DFT results

Sn6Se3S2 (space group C2/m, monoclinic)
functional: DFT-PBEsol
cell volume per atom: 25.2 Å3/atom

Li2GeS3 (space group Imm2)
functional: N12
cell volume per atom: 19.6 Å3/atom